| compound | space group | system | method | remark | result |
|---|---|---|---|---|---|
| Si(111) with one H bonded to every outermost Si atom | - | etch step I(g) → I (on the site's own Ge), with the surface's Ge-I parted (the first reaction of I• near the Ge-Si back bond of (*Si)GeI3), A = 1.15 nm² per surface cell | transition-state theory on HSE06-D3(BJ)//r2SCAN+rVV10 | this method missed its lab check on barriers; a barrierless path may exist; another bond may react more easily; its electronic state is in doubt; semilocal DFT tends to lower or remove radicals' barriers; without the halogen atom's spin-orbit coupling | log10 of the rate of crossing the barrier in s⁻¹ (from the gas at 1 Torr, per free site, 250 °C) 0.1; log10 of the rate of crossing the barrier in s⁻¹ (from the gas at 1 Torr, per free site, 600 °C) 1.7 |
| wurtzite ZnO with Cd on 25% of the cation sites | - | (0001) film at +1% biaxial strain, one quasi-random Zn36Cd12O48 cell | r2SCAN+rVV10 | not checked against measurements | electromechanical coupling kt² 14.1 % |
| reaction Ir(EtCp)(cod)* + O* → Ir(cyclo[CCH2CH2CHCHCH2CH2CH])(EtCp)* + OH* on Ir(111) | - | cod: 1,5-cyclooctadiene | harmonic transition-state theory on rev-vdW-DF2 | this method missed its lab check on barriers; a lower path, on which other bonds change too, may exist | log10 of the forward rate constant in s⁻¹ (200 °C, per site at unit coverages) 4.1; log10 of the forward rate constant in s⁻¹ (300 °C, per site at unit coverages) 5.6; log10 of the forward rate constant in s⁻¹ (400 °C, per site at unit coverages) 6.7; log10 of the backward rate constant in s⁻¹ (300 °C, per site at unit coverages) -13.9 |
| rearranged OH-terminated amorphous SiO2 after adsorption of 5.5 HF/nm² | - | reaction HF(g) → HF(surface, split or whole), A = 1.45 nm² per surface cell | rev-vdW-DF2//r2SCAN+rVV10 | not checked against measurements; a rebuilt layer, which a real surface needn't reach; one patch of a glass that a learned potential made | mean reaction energy (from zero up to this coverage) -0.82 eV; mean reaction energy (from 4.1 per nm² up to this coverage) -0.61 eV |
| TiC(100)-supported Ag_4 cluster (bare support) | - | most stable 3D or vertical isomer | r2SCAN+rVV10 | - | shortest Ag-Ag distance within the cluster 2.71 Å; shortest distance to a surface C atom 2.15 Å; net Bader charge on the cluster 0.30 e; net Hirshfeld spin moment on the cluster 0.0 μB; adhesion energy against the free cluster frozen in this shape (positive if bound) 5.23 eV |
| β-Si3N4(0001) with 6.0 OH/nm² and 6.0 NH/nm² | - | reaction N-H* + MoOF4 → N-MoOF3* + HF, surface cell area 1.50 nm², p = 10 Pa | transition-state theory on optB88-vdW//r2SCAN+rVV10 | r2SCAN+rVV10 missed its lab check on sticking probabilities; a lower path may exist; includes a surface proton's move; the slab has a lower form; with estimated vibrations | log10 of the rate constant of the reaction from the adsorbed state in s⁻¹ (250 °C) -9.9 |
| amorphous In-Ga mixed oxide with a molar In-to-Ga ratio of 1:2 | - | O atom (bonded to 2 In and 2 Ga at 1.97 to 2.28 Å), defect-free, melt-quenched sample 1 | HSE06 on r2SCAN geometries | such values missed their lab check; a learned potential made the glass | quadrupole coupling C_Q of ¹⁷O 1.60 MHz |
| single gas-phase pair of neutral In and I atoms | - | lowest-energy electronic solution found | scalar-relativistic r2SCAN | - | highest occupied orbital energy (0.35 Å apart) -6.28 eV; highest occupied orbital energy (0.4 Å apart) -6.22 eV; highest occupied orbital energy (0.45 Å apart) -5.39 eV; highest occupied orbital energy (0.5 Å apart) -5.17 eV; highest occupied orbital energy (0.6 Å apart) -4.87 eV; highest occupied orbital energy (0.7 Å apart) -3.62 eV |
| palladium | No. 225 | pure shear stress on the (111) plane in the [1-10] direction | r2SCAN | not checked against measurements; a lower, probably false magnetic state was set aside | engineering shear strain at the peak stress 17.5 % |
| rearranged OH-terminated amorphous Al2O3 after adsorption of 5.4 HCl/nm² | - | A = 1.11 nm² per surface cell | r2SCAN+rVV10 | a rebuilt layer, which a real surface needn't reach; one patch of a glass that a learned potential made | shift of the vacuum level from the unmodified surface (against the potential deep in the slab) 1.72 eV |
| the gas-phase reaction Si(OtBu)4 + HF → SiF(OtBu)3 + tBuOH | - | - | PBE0-D3(BJ) | not checked against measurements | reaction enthalpy at 298 K -32.1 kJ/mol; reaction entropy at 298 K and 1 bar 65 J/(mol K) |
| individual Ru adatom on Ru(0001) with a 25% monolayer coverage of S | - | - | r2SCAN+rVV10 | not checked against measurements; functionals disagree on its spin; the added element's arrangement is assumed | hopping diffusion barrier in the easiest direction 0.620 eV |
| vacancy-compensated Cr-doped Pca2₁ ZrO2, Cr on 12.5% of cation sites and vacancies on 3.12% of O sites | - | fully relaxed, single Zr28Cr4O62 SQS | PBEsol | not checked against measurements | lattice constant a 5.222 Å; lattice constant b 5.019 Å; lattice constant c 5.063 Å |
| gaseous GaH3(py) | - | name: trihydrido(pyridine)gallium | CCSD(T)//ωB97X-D3(BJ) | not checked against measurements | vertical ionization energy 9.57 eV; adiabatic ionization energy 8.51 eV; vertical electron affinity 0.16 eV; adiabatic electron affinity 0.61 eV; anion vertical detachment energy 0.78 eV |
| nonpolar o-Hf0.5Zr0.5O2 (Pbcn) with a cation-site Sn fraction of 6.25% and uncompensated vacancies on 1.56% of the O sites | - | fully relaxed, single Hf15Zr15Sn2O63 SQS | r2SCAN+rVV10 | - | effective coordination number of O 2.9; mean bond length of O 2.086 Å |
| baddeleyite (zirconia) | - | Sr(Zr) | HSE06 | this charge state isn't settled | distance from the Sr atom to its nearest neighbour, O (charge -2) 2.28 Å; displacement of the Sr atom from the lattice site (charge -2) 0.09 Å |